Computed values

formula, symmetry, system, method, result
rhombohedral SrMgPdGa, "R3m, rhombohedral", -, r²SCAN, CIELAB lightness L* 82; CIELAB a* -6; b* (CIELAB color) 12; C*_ab 13
tetragonal Sr2Au3Ga4Bi, "P-4m2, tetragonal", -, r²SCAN, reflectivity at 450 nm 55 %; reflectivity at 550 nm 56 %; reflectivity at 633 nm 61 %; reflectivity at 650 nm 61 %
Pt2NbGa, P63/mmc, -, r²SCAN, CIELAB lightness L* 78; CIELAB a* -1; b* (CIELAB color) 3; C*_ab 3
tetragonal Ti2WP2, "P4/mbm, tetragonal", -, r²SCAN, density of states at the Fermi energy including spin-orbit interaction 0.51 per eV per atom; cohesive energy with SOC 5.65 eV/atom
Zn2Mo3O8, P63mc, -, r2SCAN+U, stiffness matrix element C11 360 GPa; stiffness matrix element C12 147 GPa; stiffness matrix element C13 121 GPa; stiffness matrix element C33 253 GPa; stiffness matrix element C44 49.3 GPa
tetragonal BaYTl2, "P4/mmm, tetragonal", -, r²SCAN, unscreened plasma frequency 4.32 eV; rms electron group velocity at E_F 6.12 ×10⁵ m/s; product of resistivity and mean free path 17.3 ×10⁻¹⁶ Ω m²; smallest principal plasma frequency 2.96 eV; highest plasma frequency ω_p in any direction 4.86 eV; ρ × λ (best axis) 13.8 ×10⁻¹⁶ Ω m²
orthorhombic LaAu5Ga2, "Immm, orthorhombic", -, r²SCAN, optical absorption per unit volume of a small spherical particle in water between 400 and 700 nm 23 μm²/μm³; optical absorption per unit volume of a small spherical particle in water between 700 and 1350 nm 4.0 μm²/μm³
GaCrVO6, P42nm, -, r2SCAN+U, saturation magnetic polarisation J_s 0.27 T
hexagonal Ce3MnAlS7, "P6_3, hexagonal", -, r²SCAN, largest sphere-integrated spin magnetic moment 4.21 μB; splitting between spin-up and spin-down bands averaged over the top 1 eV of filled states 0.008 eV; mean spin splitting ⟨ΔE_s⟩ of the empty bands (lowest 1 eV) 0.004 eV; total energy of the lowest non-AM ordering minus that of the lowest AM ordering -0.2 meV per magnetic atom
triclinic C11H16N2O6Zn, "P1, triclinic", -, r2SCAN+rVV10, average net Bader charge per N atom -1.24 e; average net Bader charge per H atom 0.23 e; average net Bader charge per Zn atom 1.36 e; average net Bader charge per C atom 0.46 e; average net Bader charge per O atom -1.28 e
orthorhombic Mn5Si, "Cmmm, orthorhombic", -, r²SCAN, Re(ε) at 633 nm 3.9; imaginary part of the dielectric function at 633 nm 21
NbV2Mo2, R-3m, -, r²SCAN, average atomic basin volume of niobium from Bader analysis 15.3 Å³; average atomic basin volume of vanadium from Bader analysis 11.8 Å³; average atomic basin volume of molybdenum from Bader analysis 18.3 Å³
tetragonal Mg2RhAu, "P4/mmm, tetragonal", -, r²SCAN, "unscreened Drude ħω_p 5.40 eV; minimum principal-axis bare plasma energy ħω_p,min 5.29 eV; lowest plasmon energy 14.08 eV; LSPR quality factor −ε′/ε″ (λ = 633 nm) 1.1; solar absorptance of an opaque sample 31 %; fraction of daylight transmitted by a 10-nm-thick film 32 %"
Rb2AgEuF6, P-1, -, r²SCAN, m(Ag) -0.06 μB; m(Eu) 5.95 μB
triclinic K3H2At3, "P-1, triclinic", -, HSE, calculated band gap E_g 4.28 eV
orthorhombic LuNi, "Pnma, orthorhombic", -, r²SCAN, average net Bader charge per Lu atom 1.43 e; average net Bader charge per Ni atom -1.43 e
cubic NbW, "Fd-3m, cubic", -, r²SCAN, average atomic basin volume of niobium from Bader analysis 14.7 Å³; average atomic basin volume of tungsten from Bader analysis 18.8 Å³
monoclinic RbAlThTe4, "P2_1/m, monoclinic", -, r2SCAN+rVV10, Al quadrupolar coupling magnitude 2.91 MHz; maximum aluminum nuclear quadrupole resonance (NQR) frequency 0.779 MHz; electric field gradient V_zz at Th -27.6 ×10²¹ V/m²; η_Q(Th) 0.91; Th quadrupolar coupling magnitude 2075 MHz; maximum thorium nuclear quadrupole resonance (NQR) frequency 557 MHz
cubic LaRh4In, "F-43m, cubic", -, r²SCAN, average atomic basin volume of lanthanum from Bader analysis 18.9 Å³; average atomic basin volume of rhodium from Bader analysis 17.5 Å³; average atomic basin volume of indium from Bader analysis 18.2 Å³
rhombohedral TaNi4Ga3, "R-3m, rhombohedral", -, r²SCAN, average volume per atom 12.6 Å^3/atom
monoclinic Sr5Pd2Bi5, "C2/m, monoclinic", -, r2SCAN+rVV10, (ρλ)_max (worst transport axis) 573 ×10⁻¹⁶ Ω m²
orthorhombic K2NiSb2, "Cmcm, orthorhombic", 121Sb Mössbauer spectrum, r2SCAN+rVV10, Sb Mössbauer shift δ (w.r.t. InSb) 0.13 mm/s; e²qQ for Sb -12.45 mm/s; electric field gradient V_zz at Sb 28.4 ×10²¹ V/m²; η_Q(Sb) 0.07
C32H26CrN6S8, P-1, -, r2SCAN+rVV10, H–C nearest-neighbor distance 1.08 Å; N–C nearest-neighbor distance 1.18 Å; distance between nearest carbon atoms 1.36 Å; C–S nearest-neighbor distance 1.61 Å; N–Cr nearest-neighbor distance 1.97 Å
monoclinic K2SnAsO, "P2_1/m, monoclinic", -, HSE, calculated band gap E_g 0.00 eV